DFT results

CuAl2-type In2Ag, palladium atom occupying an indium lattice site (Pd_In), 1 out of 16
functional: DFT (r2SCAN)
remark: doubtful: the cells may differ in a second way, such as a distortion that only some of them made, so their differences needn't come from the stated change
mean dopant–neighbour distance over the 15 closest atoms: 3.360 Å

ordered InTe0.5Se0.5 in R-3m
functional: DFT (r2SCAN)
atomic volume: 28 Å³/atom

Pd5Au2Cu in I4/mmm, Ag substituting for Pd (next to 4 Au and 8 Pd), 1 in 20
functional: TM
electronic density of states near the Fermi level (within about 0.4 eV): 1.002 states/eV per atom

TiZr4HfN6 in P3m1, tin atom occupying a zirconium lattice site (Sn_Zr) (site 1 of 4), 1 out of 16
functional: hybrid DFT (HSE06)
electronic density of states near the Fermi level (within about 0.4 eV): 0.289 states/eV per atom

ZnCaBa4 in P4/mmm
functional: PET-OMat-S (machine-learned potential)
remark: without LO-TO splitting
top zone-centre optical mode: 111 cm-1

ReBe2, (10-10) slab, t ≈ 11 Å, outermost Be atoms replaced with Hf
functional: DFT (PBEsol)
average nearest-neighbor distance: 2.284 Å
geometric thickness (center to center of the outermost atoms): 11.43 Å
substituent–host NN distance in the slab: 2.619 Å

Cu2Y2Mg3 in Cmmm
functional: HISS+SOC
remark: doubtful: it relaxed to a cell whose proportions differ from the given one's by over 8%
atomic volume: 23 Å³/atom

Tl2Au4S3 in Pmmn
functional: MS0
computed width of the largest electronic gap close to E_F: 1.153 eV
computed gap between the highest occupied and lowest unoccupied levels: 1.153 eV
measured: Tl2Au4S3 (phase not stated): band gap 1.63 eV (direct)

Cu3Au-type Cu3Pd, antimony atom occupying a palladium lattice site (Sb_Pd), 1 out of 8
functional: vdW-DF2
electronic density of states near the Fermi level (within about 0.4 eV): 0.280 states/eV per atom

Co2TeO3Cl2 in P21/m, 2D sheet, 2-layer
functional: r2SCAN+rVV10
cleavage energy: 0.8 J/m2

(100)-oriented NiFeMn2 surface in I-4m2, 7.0 Å thick film
functional: MEAM (force field)
E_surf: 1.9 J/m2

Ga7P2As2Sb3 in Cm
functional: evGW0@r2SCAN
computed width of the largest electronic gap close to E_F: 0.838 eV
computed gap between the highest occupied and lowest unoccupied levels: 0.838 eV

(11-20)-oriented Zr2HfSiC4 surface in P3m1, 8.6 Å thick film
functional: LAK
VBM depth below vacuum: 3.4 eV

Ni4Pt4Fe in I4/mmm
functional: DFT (PBEsol)
atomic volume: 13 Å³/atom

Ge2ZrF8 in C2/m, O substituting for F (site 3 of 3), 1 in 32
functional: r2SCAN+rVV10
remark: doubtful: the cells may differ in a second way, such as a distortion that only some of them made, so their differences needn't come from the stated change
mean dopant–neighbour distance over the 2 closest atoms: 1.866 Å
atomic volume change ΔΩ/Ω_0: -2.875 %

MoPt2-type Pt2W
functional: AM05
electronic density of states near the Fermi level (within about 0.4 eV): 0.509 states/eV per atom